Calculated properties

Calculations on an O atom (bonded to 4 Zn; 3.32 Å from the defect) at interstitial H (charge -1; as H on metal; nearest metals Zn at 1.6 Å, Zn at 1.7 Å, Zn at 2.7 Å, Zn at 2.9 Å and Zn at 3.0 Å) in gallium zinc oxide (amorphous, 1 Ga per 5 Zn) with r2SCAN meta-GGA (remark: such values missed their lab check; a learned potential made the glass; usually not the lowest form at this charge; includes a lasting rearrangement of the glass; the sign means little, as η is near 1) yield a quadrupole coupling C_Q of ¹⁷O of 2.57 MHz and a field-gradient asymmetry η of 0.93. With r2SCAN meta-GGA, we obtain for an O atom (bonded to 2 Ga and 1 Zn; 3.68 Å from the defect) at an O vacancy (charge +2; the missing O was bonded to 2 Ga and 1 Zn; nearest metals Ga at 1.9 Å, Ga at 2.2 Å, Zn at 2.5 Å, Ga at 3.4 Å and Ga at 3.5 Å) in gallium zinc oxide (amorphous, 2 Ga per 1 Zn) (remark: such values missed their lab check; a learned potential made the glass) a quadrupole coupling C_Q of ¹⁷O of 4.65 MHz and a field-gradient asymmetry η of 0.51. Calculations on an O atom (bonded to 3 In and 1 Ga at 1.84 to 2.34 Å) in indium gallium oxide (amorphous, 2 In per 1 Ga) (sample 6, generated by quenching, no defect introduced) with r2SCAN meta-GGA (remark: such values missed their lab check; a learned potential made the glass) yield a quadrupole coupling C_Q of ¹⁷O of -2.90 MHz and a field-gradient asymmetry η of 0.77. With r2SCAN meta-GGA, we obtain for an O atom (bonded to 2 In and 1 Ga at 1.81 to 2.22 Å) in amorphous In-Ga-Zn oxide (In:Ga:Zn = 4:1:1) (defect-free, quenched sample 5) (remark: such values missed their lab check; a learned potential made the glass) a quadrupole coupling C_Q of ¹⁷O of 4.42 MHz and a field-gradient asymmetry η of 0.77. Calculations on an O atom (bonded to 3 In and 1 Zn; to 4 In without the defect; 3.66 Å from the defect) at interstitial H (charge +1; as a hydroxyl; nearest metals Zn at 2.6 Å, In at 2.6 Å, In at 2.7 Å, In at 2.7 Å and In at 2.8 Å) in amorphous In-Ga-Zn oxide (In:Ga:Zn = 5:1:3) with r2SCAN meta-GGA (remark: such values missed their lab check; a learned potential made the glass; the sign means little, as η is near 1) yield a quadrupole coupling C_Q of ¹⁷O of 2.60 MHz and a field-gradient asymmetry η of 0.91. With r2SCAN meta-GGA, we obtain for an O atom (bonded to 1 Ga and 2 Zn; 2.83 Å from the defect) at an O vacancy holding one H (charge -1; as H on metal; the missing O was bonded to 1 Ga and 3 Zn; nearest metals Ga at 1.8 Å, Zn at 1.9 Å, Zn at 2.5 Å, Zn at 2.9 Å and Zn at 3.3 Å) in amorphous In-Ga-Zn-O (In:Ga:Zn = 2:1:3) (remark: such values missed their lab check; a learned potential made the glass; it may ionize in a larger cell; metals trap two of the electrons, and in HSE06 such forms are almost never as stable as charge +1) a quadrupole coupling C_Q of ¹⁷O of 3.84 MHz and a field-gradient asymmetry η of 0.53. With r2SCAN meta-GGA, we obtain for an O atom (bonded to 4 In at 2.14 to 2.18 Å) in amorphous In-Ga-Zn oxide (In:Ga:Zn = 3:2:1) (defect-free, quenched sample 3) (remark: such values missed their lab check; a learned potential made the glass) a quadrupole coupling C_Q of ¹⁷O of -2.60 MHz and a field-gradient asymmetry η of 0.70. Calculations on an O atom (bonded to 3 Ga; 1.62 Å from the defect) at an O vacancy holding two H (charge +2; as one H on metal and a hydroxyl; the missing O was bonded to 1 In and 2 Ga; nearest metals Ga at 1.8 Å, Ga at 1.9 Å, In at 2.5 Å, Ga at 3.2 Å and Ga at 3.6 Å) in indium gallium oxide (amorphous, 1 In per 5 Ga) with LAK on r2SCAN geometries (remark: such values missed their lab check; a learned potential made the glass) yield a quadrupole coupling C_Q of ¹⁷O of 2.60 MHz. Calculations on an O atom (bonded to 3 Ga; 3.08 Å from the defect) at an O vacancy (charge +2; the missing O was bonded to 3 Ga; nearest metals Ga at 1.7 Å, Ga at 2.0 Å, Ga at 2.8 Å, Ga at 3.3 Å and Ga at 3.3 Å) in amorphous Ga2O3 (a-Ga2O3) with LAK on r2SCAN geometries (remark: such values missed their lab check; a learned potential made the glass; includes a lasting rearrangement of the glass) yield a quadrupole coupling C_Q of ¹⁷O of 5.96 MHz. Calculations on an O atom (bonded to 4 Zn; 3.33 Å from the defect) at an O vacancy (charge +2; the missing O was bonded to 1 In and 3 Zn; nearest metals Zn at 2.2 Å, In at 2.3 Å, Zn at 2.3 Å, Zn at 2.9 Å and Zn at 3.7 Å) in amorphous In-Ga-Zn oxide (In:Ga:Zn = 5:1:6) with HSE06 on r2SCAN geometries (remark: such values missed their lab check; a learned potential made the glass; includes a lasting rearrangement of the glass; the sign means little, as η is near 1) yield a quadrupole coupling C_Q of ¹⁷O of 1.58 MHz. With HSE06 on r2SCAN geometries, we obtain for an O atom (bonded to 2 In and 1 Ga; to 1 In and 2 Ga without the defect; 2.47 Å from the defect) at interstitial H (charge -1; as H on metal; nearest metals In at 1.8 Å, In at 2.3 Å, Ga at 2.4 Å, Ga at 2.7 Å and Ga at 3.1 Å) in amorphous In-Ga-Zn-O (In:Ga:Zn = 1:3:2) (remark: such values missed their lab check; a learned potential made the glass; usually not the lowest form at this charge; includes a lasting rearrangement of the glass) a quadrupole coupling C_Q of ¹⁷O of 4.94 MHz. With LAK on r2SCAN geometries, we obtain for an O atom (bonded to 3 Ga; 2.88 Å from the defect) at an O vacancy (charge 0; the missing O was bonded to 1 Ga and 3 Zn; nearest metals Ga at 1.4 Å, Zn at 2.0 Å, Zn at 2.4 Å, Zn at 2.5 Å and Ga at 3.4 Å) in gallium zinc oxide (amorphous, 1 Ga per 2 Zn) (remark: such values missed their lab check; a learned potential made the glass; includes a lasting rearrangement of the glass) a quadrupole coupling C_Q of ¹⁷O of 4.98 MHz. Calculations on an O atom (neighbours In at 2.06 Å (which has 5 O), In at 2.08 Å (5 O), In at 2.09 Å (4 O); 2.54 Å from the defect) at an O vacancy with one H 3.3 Å away (charge -1; as H on metal; the missing O was bonded to 3 In and 1 Zn; the metals nearest to the vacant site are In at 1.8 Å, In at 1.9 Å, In at 2.0 Å, In at 3.4 Å and In at 3.5 Å) in indium zinc oxide (amorphous, 2 In per 1 Zn) with LAK on r2SCAN geometries (remark: such values missed their lab check; a learned potential made the glass; metals trap two of the electrons, and in HSE06 such forms are almost never as stable as charge +1) yield a quadrupole coupling C_Q of ¹⁷O of 4.96 MHz and a field-gradient asymmetry η of 0.17. With LAK on r2SCAN geometries, we obtain for an O atom (bonded to 2 In and 2 Zn; 3.74 Å from the defect) at an O vacancy with one H 2.2 Å away (charge -1; as H on metal; the missing O was bonded to 1 Ga and 2 Zn; the metals nearest to the vacant site are Zn at 1.6 Å, Ga at 1.7 Å, Zn at 1.7 Å, Zn at 2.7 Å and Zn at 3.3 Å) in amorphous InGaZnO4 (a-InGaZnO4) (remark: such values missed their lab check; a learned potential made the glass; it may ionize in a larger cell; metals trap two of the electrons, and in HSE06 such forms are almost never as stable as charge +1) a quadrupole coupling C_Q of ¹⁷O of -3.05 MHz. With r2SCAN meta-GGA, we obtain for an O atom (bonded to 4 In; to 3 In without the defect; 3.58 Å from the defect) at interstitial H (charge -1; as a hydroxyl; nearest metals In at 2.6 Å, In at 2.6 Å, In at 2.9 Å, In at 3.2 Å and In at 3.5 Å) in amorphous In-Ga oxide (In:Ga = 3:1) (remark: such values missed their lab check; a learned potential made the glass; metals trap two of the electrons, and in HSE06 such forms are almost never as stable as charge +1) a quadrupole coupling C_Q of ¹⁷O of 1.62 MHz and a field-gradient asymmetry η of 0.53. Calculations on an O atom (bonded to 1 In and 2 Ga; 3.18 Å from the defect) at an O vacancy holding one H (charge -1; as H on metal; the missing O was bonded to 1 In and 3 Ga; nearest metals In at 1.5 Å, Ga at 1.7 Å, Ga at 2.1 Å, Ga at 2.7 Å and Ga at 3.0 Å) in amorphous In-Ga oxide (In:Ga = 1:1) with HSE06 on r2SCAN geometries (remark: such values missed their lab check; a learned potential made the glass; metals trap two of the electrons, and in HSE06 such forms are almost never as stable as charge +1; includes a lasting rearrangement of the glass) yield a quadrupole coupling C_Q of ¹⁷O of 4.93 MHz. Calculations on an O atom (bonded to 2 Ga and 1 Zn; 2.94 Å from the defect) at interstitial H (charge +1; as a hydroxyl; nearest metals Ga at 2.3 Å, Ga at 2.6 Å, In at 2.7 Å, Zn at 3.0 Å and Ga at 3.2 Å) in amorphous In-Ga-Zn-O (In:Ga:Zn = 1:4:1) with HSE06 on r2SCAN geometries (remark: such values missed their lab check; a learned potential made the glass) yield a quadrupole coupling C_Q of ¹⁷O of 6.45 MHz. With LAK on r2SCAN geometries, we obtain for an O atom (bonded to 3 Ga; 3.68 Å from the defect) at interstitial H (charge -1; as a hydroxyl; nearest metals Zn at 2.5 Å, Ga at 2.5 Å, Ga at 2.5 Å, Ga at 2.6 Å and Ga at 2.8 Å) in gallium zinc oxide (amorphous, 5 Ga per 1 Zn) (remark: such values missed their lab check; a learned potential made the glass; metals trap two of the electrons; includes a lasting rearrangement of the glass) a quadrupole coupling C_Q of ¹⁷O of 5.33 MHz. With r2SCAN meta-GGA, we obtain for an O atom (bonded to 1 In and 2 Ga at 1.85 to 2.22 Å) in indium gallium oxide (amorphous, 1 In per 2 Ga) (sample 8, generated by quenching, no defect introduced) (remark: such values missed their lab check; a learned potential made the glass) a quadrupole coupling C_Q of ¹⁷O of 5.70 MHz and a field-gradient asymmetry η of 0.43. With r2SCAN meta-GGA, we obtain for an O atom (bonded to 1 In and 2 Ga; 3.24 Å from the defect) at an O vacancy (charge 0; the missing O was bonded to 2 Ga and 1 Zn; nearest metals Ga at 1.6 Å, Ga at 1.7 Å, Zn at 2.7 Å, Ga at 3.4 Å and Zn at 3.5 Å) in amorphous In-Ga-Zn oxide (In:Ga:Zn = 2:3:1) (remark: such values missed their lab check; a learned potential made the glass) a quadrupole coupling C_Q of ¹⁷O of 4.14 MHz and a field-gradient asymmetry η of 0.62. Calculations on an O atom (bonded to 2 In and 2 Zn; 3.02 Å from the defect) at interstitial H (charge -1; as H on metal; nearest metals In at 1.8 Å, Zn at 1.9 Å, In at 2.8 Å, Zn at 2.9 Å and In at 2.9 Å) in amorphous In-Zn oxide (In:Zn = 5:1) with HSE06 on r2SCAN geometries (remark: such values missed their lab check; a learned potential made the glass; usually not the lowest form at this charge) yield a quadrupole coupling C_Q of ¹⁷O of -2.68 MHz. Calculations on an O atom (bonded to 1 Ga and 3 Zn; 3.07 Å from the defect) at interstitial H (charge +1; as a hydroxyl; nearest metals Ga at 2.4 Å, Zn at 2.6 Å, Zn at 2.6 Å, Ga at 2.6 Å and Zn at 2.7 Å) in gallium zinc oxide (amorphous, 1 Ga per 1 Zn) with LAK on r2SCAN geometries (remark: such values missed their lab check; a learned potential made the glass) yield a quadrupole coupling C_Q of ¹⁷O of 1.97 MHz. With r2SCAN meta-GGA, we obtain for an O atom (bonded to 4 In at 2.09 to 2.33 Å) in amorphous In-Ga-Zn-O (In:Ga:Zn = 10:1:1) (sample 5, generated by quenching, no defect introduced) (remark: such values missed their lab check; a learned potential made the glass) a quadrupole coupling C_Q of ¹⁷O of -2.28 MHz and a field-gradient asymmetry η of 0.83. With HSE06 on r2SCAN geometries, we obtain for an O atom (bonded to 1 In and 3 Zn; 2.81 Å from the defect) at interstitial H (charge +1; as a hydroxyl; nearest metals Zn at 2.4 Å, Zn at 2.5 Å, Zn at 2.6 Å, In at 2.7 Å and Zn at 3.0 Å) in indium zinc oxide (amorphous, 1 In per 2 Zn) (remark: such values missed their lab check; a learned potential made the glass) a quadrupole coupling C_Q of ¹⁷O of 2.16 MHz.